1. cubic In2O3, N_O, charge +2, spin 1/2, about C1 symmetry, nucleus: In with 5 O at 2.09 to 2.21 Å and 1 N at 2.32 Å, 2.32 Å from the atom with the most spin: HSE06 (remark: the isotropic part lacks core polarization) A_iso(¹¹⁵In) -219 MHz, ¹¹⁵In anisotropic HF coupling A_aniso (A∥ = A_iso + 2A_aniso) 13.2 MHz